PET-MAD-S 1.6 (machine-learned potential) run on monoclinic ordered In0.25Al0.75P0.5Sb0.5 (space group Cm) finished: transverse acoustic velocity vT in polycrystalline form = 2.787 km/s, ΘD (elastic) = 312.1 K